Computed values

| compound | symmetry | system | functional | remark | result |
|---|---|---|---|---|---|
| amorphous Te₀.₆₅As₀.₂₃Sn₀.₁₂ | - | - | r2SCAN with HSE06's shift | a learned potential made the glass; this method failed a lab check: Tauc gap, between like materials | calculated Tauc bandgap Eg 0.434 eV |
| CrIr3 | P63/mmc | 193Ir Mössbauer spectrum | r2SCAN | - | Ir quadrupole splitting 0.84 mm/s; iridium electric field gradient (Vzz) 4.77 ×10²¹ V/m²; ηQ(Ir) 0.93 |
| AsPd₂SbSr | P4/nmm, No. 129 | - | r2SCAN | - | single-crystal elastic constant C44 15.2 GPa |
| benitoite-type BaTiSi₃O₉ (0001) grown on orthorhombic Pb₃O₄ (110) | - | - | r2SCAN+rVV10 | - | W_sep 1.60 J/m² |
| GaPt₂V | P4/mmm, No. 123 | - | r2SCAN+SOC | - | magnetic anisotropy constant K -2.03 MJ/m³; E_MAE -0.74 meV per magnetic atom |
| I₅Rb₆ | C2/m, No. 12 | - | r2SCAN+rVV10 shifted to the HSE06 gap | - | static index of refraction (electronic only) 1.97; high-frequency dielectric constant 3.88; n(589 nm) 1.27; birefringence Δn at long wavelengths 0.038; birefringence Δn at 589 nm 0.161; energy at which direct absorption first reaches 1 per micrometre 0.82 eV |
| alpha-LaS₂ | - | - | HSE06+SOC | - | intrinsic Seebeck coefficient at 600 K with DOS scattering -1008 μV/K |
| LaIrAs | I41md | - | r2SCAN | - | magnitude of the Ir quadrupole coupling constant 759 MHz; max. NQR freq. (Ir) 383 MHz |
| CrO₈RbS₂ | P3̄, No. 147 | 300 K | r2SCAN+U | - | median τ of heat-carrying phonons along the κ_max direction 2.0 ps |
| Ca₃O₇Ti₂ | Cmc2₁, No. 36 | Al_Ti, defect formation energy minimized over growth conditions | r2SCAN with HSE06 band edges | - | defect formation energy E^f for a mid-gap Fermi level 0.21 eV |
| AuBr₆Tl | P1̄, No. 2 | 197Au Mössbauer spectrum | r2SCAN+rVV10 | - | Au quadrupole splitting 0.69 mm/s; gold electric field gradient (Vzz) 6.50 ×10²¹ V/m²; ηQ(Au) 0.06 |
| monolayer MoSe₂ contacted by Al (111) | - | - | r2SCAN+rVV10 | - | vacuum-level shift ΔE_vac upon sheet adsorption 0.165 eV |
| orthorhombic LaLuO₃ (100) grown on tetragonal Pb₂ZrTiO₆ (100) [perovskite (110)] | - | - | r2SCAN+rVV10 | - | W_sep 2.55 J/m²; dipole potential step across the interface 0.43 eV |
| Ir₂La₂Zn | C2/c, No. 15 | 193Ir Mössbauer spectrum | r2SCAN | - | Ir quadrupole splitting -6.17 mm/s; iridium electric field gradient (Vzz) -35.4 ×10²¹ V/m²; ηQ(Ir) 0.91 |
| amorphous niobium-oxygen (28.6 at.% Nb and 71.4 at.% O) | - | Co_Nb, ⟨…⟩ over sites | HSE06 | this method missed its lab check; a learned potential made the glass; only 2 of 6 sites gave a value | vertical defect level above Ev, charge state -2 to -1 0.39 eV; vertical trap depth below the conduction band edge for q = -2 → -1 3.93 eV; vertical defect level above Ev, charge state -4 to -3 3.64 eV; vertical trap depth below the conduction band edge for q = -4 → -3 0.74 eV |
| AuSb₃Zr₂ | P4̄m2, No. 115 | - | r2SCAN | - | magnitude of the Au quadrupole coupling constant 271 MHz; max. NQR freq. (Au) 136 MHz |
| bilayer with MoSe₂ on top of BiClTe | - | - | r2SCAN+rVV10 | - | interlayer dipole step 0.017 eV |
| In₃Ru | P4₂/mnm, No. 136 | - | MS2 | - | enthalpy of formation -0.2 eV per atom |
| amorphous InGaZnO4 | - | Cu on Ga's site, mean over sites | r2SCAN | the same calculation in HSE06 failed its lab check; a learned potential made the glass | (-1/0) defect level above the top of the valence band 0.78 eV; (-2/-1) defect level above the top of the valence band 2.31 eV |
| Cr₂O₇Y₂ | I4₁/a, No. 88 | - | r2SCAN+SOC | - | magnetic anisotropy constant K 0.030 MJ/m³; E_MAE 0.012 meV per magnetic atom |
| EuAu₃(CN)₆·3H₂O | P6₃/mcm, No. 193 | 197Au Mössbauer spectrum | r2SCAN+rVV10 | - | Au quadrupole splitting -8.52 mm/s; gold electric field gradient (Vzz) -80.2 ×10²¹ V/m²; ηQ(Au) 0.11 |
| AlAuTe₂ | Cc, No. 9 | - | r2SCAN+rVV10 | - | gold electric field gradient (Vzz) 38.0 ×10²¹ V/m²; ηQ(Au) 0.29; magnitude of the Au quadrupole coupling constant 502 MHz; max. NQR freq. (Au) 255 MHz |
| Ba₂PtRh₃Sb₄ | P4̄m2, No. 115 | - | r2SCAN | - | platinum electric field gradient (Vzz) 7.17 ×10²¹ V/m²; ηQ(Pt) 0.00 |
| Be₂F₅Tl | C2/c, No. 15 | n-type conduction | r2SCAN+SOC | - | maximum S²σ/τ at 900 K 17 ×10¹⁰ W/(m K² s) |